First-principles data

Calculations on orthorhombic CaAl₂Se₄ (Cccm) with r²SCAN yield a formation energy of -1.4 eV atom⁻¹. With PET-OMat-S (machine-learned potential), we obtain for trigonal Hg₃S₂Se (P31m) a formation energy of -0.1 eV atom⁻¹. With r²SCAN, we obtain for monoclinic CaNbSbO₆ (Cm) a formation energy of -2.5 eV atom⁻¹. Calculations on ZnGeO3 (C2/c) with LDA (remark: doubtful: it includes the strain energy of another functional's geometry) yield a formation energy of -1.8 eV atom⁻¹. Calculations on MoWFe8 (Cmmm) with GGA-PBEsol (remark: doubtful: it relaxed to a cell whose proportions differ from the given one's by over 8%) yield a formation energy of 0.0 eV atom⁻¹. Calculations on Cs2Na2OIBr (I4mm) with HSE06 yield a formation energy of -1.5 eV atom⁻¹. With PET-OMAD-S (machine-learned potential), we obtain for orthorhombic HfAlSi (Fdd2) a formation energy of -0.4 eV atom⁻¹. With RPA@r²SCAN, we obtain for Sc2CH2 (P-3m1) a formation energy of -0.7 eV atom⁻¹. Calculations on orthorhombic Zn₃Ta₂O₈ (Cmce) with r²SCAN yield a formation energy of -2.3 eV atom⁻¹. With r²SCAN, we obtain for cubic Ba₆ZrSe₂S₆ (Fm3̄m) a formation energy of -2.3 eV atom⁻¹. Calculations on Pt2Au (Immm) with HSE06 (remark: doubtful: it includes the strain energy of another functional's geometry) yield a formation energy of 0.1 eV atom⁻¹. With r²SCAN, we obtain for tetragonal HfZrTa₂Si₂ (I4mm) a formation energy of -0.7 eV atom⁻¹.